Simulation summary

PET-OMat-S (machine-learned potential) gives matlockite-type BaFCl (+1.6% biaxial strain in the (001) plane) a strain energy of 2.034 meV atom⁻¹ and an average of the two in-plane principal stresses (tension taken as positive) of 0.804 GPa.
PET-OMat-S (machine-learned potential) gives Mn₃CoNi₄ [Cmmm] (-0.8% biaxial strain in the (001) plane) a strain energy of 1.331 meV atom⁻¹ and an average of the two in-plane principal stresses (tension taken as positive) of -2.259 GPa.
GFN1-xTB (tight binding) gives In3GaN4 [Cm] (+2.4% biaxial strain in the (100) plane, other dimensions held) a strain energy of 10.28 meV atom⁻¹ and an average of the two in-plane principal stresses (tension taken as positive) of 4.025 GPa.
DFT (PBEsol) predicts that rhombohedral antimony (+2.25% biaxial strain in the (0001) plane) has a strain energy of 8.993 meV atom⁻¹ and an average of the two in-plane principal stresses (tension taken as positive) of 2.133 GPa.
PET-OMat-S (machine-learned potential) gives Mn2Ir2SnSi [Pmn21] (+1% biaxial strain in the (001) plane) a strain energy of 0.620 meV atom⁻¹ and an average of the two in-plane principal stresses (tension taken as positive) of 0.650 GPa.
r2SCAN meta-GGA predicts that BaSr₂Ge₃O₉ [P4/mmm] (+1.5% biaxial strain in the (110) plane) has a strain energy of 6.030 meV atom⁻¹ and an average of the two in-plane principal stresses (tension taken as positive) of 5.917 GPa.
PET-OMat-S (machine-learned potential) gives orthorhombic nickel monosilicide [Pnma] (+0.8% biaxial strain in the (001) plane) a strain energy of 1.175 meV atom⁻¹ and an average of the two in-plane principal stresses (tension taken as positive) of 1.929 GPa.
PET-OMat-S (machine-learned potential) gives rutile rhodium dioxide (+2.25% uniaxial strain along [110]) a strain energy of 5.623 meV atom⁻¹ and a tension-positive uniaxial stress of 7.416 GPa.
rigid-ion Morse (force field) gives Ba₃Ti₂SnO₉ [Amm2] (+1.6% uniaxial strain along [001]) (remark: doubtful) a strain energy of 2.425 meV atom⁻¹ and a tension-positive uniaxial stress of 3.671 GPa.
GFN1-xTB (tight binding) predicts that B2NP [P3m1] (+1% uniaxial strain along [0001]) has a strain energy of 1.635 meV atom⁻¹ and a tension-positive uniaxial stress of 5.817 GPa.
SevenNet-0 (machine-learned potential) predicts that TiReGe [P6̄2m] (+2% uniaxial strain along [11-20], other dimensions held) has a strain energy of 4.613 meV atom⁻¹ and a tension-positive uniaxial stress of 4.647 GPa.
PET-OMat-S (machine-learned potential) predicts that ordered AlP₀.₅As₀.₅ [R3m] (-1.5% uniaxial strain along [1-100]) has a strain energy of 1.789 meV atom⁻¹ and a tension-positive uniaxial stress of -1.702 GPa.
SevenNet-0 (machine-learned potential) predicts that Ga₅P₂AsSb₂ [Cm] (-4.5% uniaxial strain along [001]) has a strain energy of 10.76 meV atom⁻¹ and a tension-positive uniaxial stress of -3.065 GPa.
Stillinger-Weber (force field) gives ordered Cd₀.₅Zn₀.₅S [P3m1] (+2% uniaxial strain along [0001], other dimensions held) a strain energy of 3.317 meV atom⁻¹ and a tension-positive uniaxial stress of 2.265 GPa.
DFT-LDA gives chromium(VI) oxide [Ama2] (-1.5% uniaxial strain along [001]) a strain energy of 0.168 meV atom⁻¹ and a tension-positive uniaxial stress of -0.233 GPa.
DFT (PBEsol) predicts that CuCoPtNi [Pmmm] (-1.5% biaxial strain in the (100) plane) (remark: doubtful: it includes the strain energy of another functional's geometry) has a strain energy of 12.07 meV atom⁻¹.
DFT (PBEsol) gives GeSi₂O₆ [C222] (+1.6% uniaxial strain along [001]) a strain energy of 0.880 meV atom⁻¹ and a tension-positive uniaxial stress of 1.232 GPa.
PET-OMAD-S+D3(BJ) (machine-learned potential) gives InGaSb2 [P3m1] (-4.5% uniaxial strain along [0001]) a strain energy of 15.21 meV atom⁻¹ and a tension-positive uniaxial stress of -3.571 GPa.
DFT (PBEsol) gives ordered Ga₀.₅Al₀.₅N [R3m] (-1.5% uniaxial strain along [11-20]) a strain energy of 2.355 meV atom⁻¹ and a tension-positive uniaxial stress of -4.585 GPa.
PET-MAD-S 1.6 (machine-learned potential) predicts that zincblende aluminum antimonide (+1.5% biaxial strain in the (110) plane) has a strain energy of 4.189 meV atom⁻¹ and an average of the two in-plane principal stresses (tension taken as positive) of 1.498 GPa.
SevenNet-l3i5 (machine-learned potential) predicts that ZrTi₅N₆ [C2/m] (-1% biaxial strain in the (001) plane) has a strain energy of 3.112 meV atom⁻¹ and an average of the two in-plane principal stresses (tension taken as positive) of -5.006 GPa.
PET-MAD-S 1.6+D3(BJ) (machine-learned potential) gives BiAsN₂F₂ [C2/c] (+3% shear strain between [001] and [010]) a strain energy of 0.742 meV atom⁻¹ and a shear stress of 0.476 GPa.
CHGNet 0.3.0+D3(BJ) (machine-learned potential) gives Ba₃In₂O₆ [I4/mmm] (-2.4% biaxial strain in the (100) plane, other dimensions held) a strain energy of 12.43 meV atom⁻¹ and an average of the two in-plane principal stresses (tension taken as positive) of -5.156 GPa.
PET-OMat-S (machine-learned potential) predicts that Pb2FeTaO6 [Pmm2] (+2% biaxial strain in the (010) plane) (remark: not the ground state) has a strain energy of 6.596 meV atom⁻¹ and an average of the two in-plane principal stresses (tension taken as positive) of 3.635 GPa.